crystal  symmetry  case  functional  result
SrScIn (100)  #129  9.8 Å thick  PBEsol  surface energy 0.92 J/m²
TaWMoSe6  Cm  sheet, 1 layer  r2SCAN+D3(BJ)  mean distance to the nearest neighbour 2.540 Å; height between the outermost atoms 3.342 Å; lattice constant a 3.365 Å; lattice constant b 17.50 Å
GaAl$_{4}$B$_{3}$P$_{8}$  #8  neutral missing P atom (site 5 of 6), 32-site supercell, all Δμ = 0 relative to the elemental phases  MACE-MPA-0 (machine-learned potential)  formation energy 1.38 eV
HfZr$_{2}$Ga$_{2}$  #127  -  PBEsol  formation energy -0.57 eV per atom